First-principles data

compound, space group, system, theory, calculated energy gap [eV]
ordered Ge0.25Si0.75O2, "P2/m, monoclinic", +2% biaxial strain in the (010) plane, HSE03, 5.36
HfGe2TiO8, C2/m, "+2% biaxial strain in the (010) plane, other dimensions held", GW (G₀W₀@PBE), 2.99